the study of adsorption in HSE06+D4 (starting from r²SCAN's structures) run on bismuth manganese oxide Bi₁₂MnO₂₀ (I222, #23), (110) surface, slab: large finished: ΔE_ads(OH) at the HSE06-D4 level = 0.16 eV
the study of adsorption in HSE06+D4 (starting from r²SCAN's structures) run on columbite-type magnesium metavanadate (010) surface (Pbcn, #60), slab: large finished: ΔE_ads(OH) at the HSE06-D4 level = 1.87 eV
the study of adsorption in HSE06+D4 (starting from r²SCAN's structures) run on SrHfO3 (Pnma), (001) surface, slab: large finished: ΔE_ads(OH) at the HSE06-D4 level = 0.91 eV
the study of adsorption in HSE06+D4 (starting from r²SCAN's structures) run on La2TiO5 (Pnma), (210) surface, slab: large finished: ΔE_ads(OH) at the HSE06-D4 level = 1.69 eV